Formula & Symmetry & Theory & Remark & Magnetic moment [μB per atom] \\
\hline
orthorhombic Lu₄Co₄Tl₃Ga & Pmm2, orthorhombic & PBEsol & the magnetic order is undecided & 0.00 \\